Calculated properties

Compound & Method & Remark & Static dielectric constant ε0 \\
\hline
a-Y28.6Ti6.1Zr3.4O61.9 & r2SCAN & a learned potential made the glass & 22.1 \\
amorphous Al75Ba25 oxynitride with 16% N & r2SCAN & a learned potential made the glass & 10.5 \\
a-Y18.9Hf11.3Al7.5O62.3 & r2SCAN & a learned potential made the glass & 18.2 \\
a-Hf19.5Sr13.7Al4.2Si4.2O40.9N17.5 & r2SCAN & a learned potential made the glass & 15.2 \\
a-ITZO (Sn:Zn:In = 46:32:22) & r2SCAN & a learned potential made the glass & 16.7 \\
a-Ta17.6Zn12Hf4.8O65.6 & r2SCAN & a learned potential made the glass & 19.0 \\
amorphous Sb12As8Ge7S73 & r2SCAN & a learned potential made the glass & 9.95 \\
a-Ti13.7Al10Ta9.7O66.6 & r2SCAN & a learned potential made the glass & 20.0 \\